Formula  Space group  System  Functional  Remark  Result
NH2/NH3-terminated AlN(0001) (3:1, one adsorbate on each top Al atom)  -  surface Al atom (bonded to 3 N, and to F of the adsorbate; 1.9 Å below the adsorbate-free surface's top heavy atom) beside reacted HF (split into F (on Al) and H (on N)), coverage 1.00 per nm²  r2SCAN ΔSCF on r2SCAN+rVV10 geometries  its lab check passed, but had no case like this; the slab has an unscreened polarization field; the slab's own field lowers the top's lines by roughly 0.55 eV against the substrate's; its calibration, in a metal, may not carry over; other products may be lower  core-level Al 2p3/2 binding energy (from the vacuum level of the adsorbate-free surface, calibrated to one measured line) 77.46 eV
CaNi2P2 (calcium nickel phosphide)  I4/mmm  r2SCAN structure  LAK  -  mean Fermi velocity 5.41 ×10⁵ m/s
TiHF3···SiH3SiH2F product complex formed by gas-phase ligand exchange between TiF4 and Si2H6  -  singlet  PBE0-D3(BJ)//ωB97X-D3(BJ)  not checked against measurements  enthalpy at 298 K relative to the separated reactants 66.0 kJ/mol
HfZrO4  Pc  Y on Hf's site, net spin 1 μB at charge 0 and 0 μB at charge -1  DD-r2SCAN  the same atoms are lower as another defect; from an extrapolated curve; such values missed their lab check  relaxation energy (charge 0, from the geometry of charge -1) 1.11 eV; Huang Rhys factor (charge 0, from the geometry of charge -1) 34